Calculated properties

KBPO₄F (space group Cc), neutral F-site vacancy (V_{F}), simulation box of 48 atoms / r²SCAN / net magnetic moment of the simulation cell (spin only): 1 Bohr magnetons / largest local spin magnetic moment μ_spin: 0.195 Bohr magnetons
TlFeBr₃ (001) (space group Pnma), thickness t = 15.1 Å / HSE06 / electron affinity (EA): 3.25 eV
InAl₅P₅Sb (space group Cm) / HSE06 / computed largest gap near EF: 1.424 eV / computed energy gap between occupied and unoccupied states: 1.424 eV
Ti4SiBi2, (101) film, about 9 Å thick (on the ordered crystal's own axes), with Hf for the outermost Ti / HSE06 / computed energy gap: 0.00 eV
Hf₄Ir₃Cu (space group I4/mmm) / PBEsol / electronic density of states near the Fermi level (within about 0.4 eV): 0.601 states/eV per atom / arithmetic mean of the Voigt and Reuss shear moduli: 44.49 GPa / Young's modulus (Voigt–Reuss–Hill average): 123.5 GPa / single-crystal elastic constant C11: 283.2 GPa / single-crystal elastic constant C12: 135.9 GPa / single-crystal elastic constant C13: 168.4 GPa
Mg2WMoO6 (space group R3), Sb substituting for Mg (site 1 of 2), 1 in 8 / PBEsol / substitutional energy: 5.21 eV
Ge₂N₂O (space group Cm), Rh on the Ge site (Rh_{Ge}), 1 in every 12 substituted / DD-PBE0 / computed largest gap near EF: 3.038 eV / computed energy gap between occupied and unoccupied states: 3.038 eV / net magnetic moment of the simulation cell (spin only): 1 Bohr magnetons / largest local spin magnetic moment μ_spin: 0.514 Bohr magnetons
MnPdNiGa (space group I4̄m2) / HSE06 (remark: doubtful: it relaxed to a cell whose proportions differ from the given one's by over 8%) / electronic density of states near the Fermi level (within about 0.4 eV): 0.256 states/eV per atom / DOS spin polarization near EF: 2.13 % / largest local spin magnetic moment μ_spin: 4.261 Bohr magnetons
HfTa3WC5 (space group I4mm), (110) surface, 8.9 Å film / HSE12s / vacuum work function: 3.52 eV
Pt4Ag (space group R-3m), neutral Pt vacancy (next to 12 Pt), 35-atom cell / PBEsol / electronic density of states near the Fermi level (within about 0.4 eV): 1.127 states/eV per atom
Sr₃V₂O₈ (space group R3̄m), Rb on the Sr site (Rb_{Sr}) (6-fold site), 1 in every 12 substituted / PBEsol / substitutional energy: 5.34 eV
AgC₆F₅ (space group Cmcm), B on the C site (B_{C}) (site 1 of 4), 8.33% B doping / rVV10 (remark: doubtful) / largest local spin magnetic moment μ_spin: 0.061 Bohr magnetons